AlPO4 (I-4), neutral Al-on-P antisite, under -1.5% of biaxial strain in the (001) plane, 48-atom cell by GGA-PBEsol → net spin magnetic moment per cell 2 Bohr magnetons, maximum spin magnetic moment on a single atom 0.368 Bohr magnetons
monoclinic Sc$_2$GeSiO$_7$ (Cm), $\mathrm{N_{O}}$ (site 3 of 5), doped with 7.14% nitrogen by r²SCAN → net spin magnetic moment per cell 1 Bohr magnetons, maximum spin magnetic moment on a single atom 0.579 Bohr magnetons
trigonal Ge$_5$Si (P3m1), $\mathrm{P_{Si}}$ (site 2 of 2), on 1 of 6 sublattice sites by r²SCAN (remark: doubtful) → net spin magnetic moment per cell 0.375 Bohr magnetons, maximum spin magnetic moment on a single atom 0.035 Bohr magnetons
Cs3RbBr2I2 (R-3m), neutral I vacancy, 32-atom cell by GGA-PBE → net spin magnetic moment per cell 0.927 Bohr magnetons, maximum spin magnetic moment on a single atom 0.010 Bohr magnetons
RbMg2AsSe (I-4m2), neutral Rb interstitial, under -1% of biaxial strain in the (001) plane (on the ordered crystal's own axes), 25-atom cell by GGA-PBEsol (remark: doubtful) → net spin magnetic moment per cell 0.110 Bohr magnetons, maximum spin magnetic moment on a single atom 0.001 Bohr magnetons
hexagonal K$_6$MnO$_4$ (P6$_3$mc), $\mathrm{Fe_{Mn}}$, on 1 of 4 sublattice sites by GGA-PBEsol (remark: doubtful: the moment doesn't fit the electron count, so bands are partly filled on this k-mesh) → net spin magnetic moment per cell 19.11 Bohr magnetons, maximum spin magnetic moment on a single atom 3.575 Bohr magnetons
GeSi5N8 (Pm), Al substituting for Si (site 4 of 5), 20% Al by SCAN (remark: doubtful) → net spin magnetic moment per cell 1 Bohr magnetons
MnZn4Se5 (Cm), In substituting for Zn (site 1 of 4), 1 in 12 by GGA-PBE (remark: doubtful: the moment doesn't fit the electron count, so bands are partly filled on this k-mesh) → net spin magnetic moment per cell 14.12 Bohr magnetons, maximum spin magnetic moment on a single atom 4.143 Bohr magnetons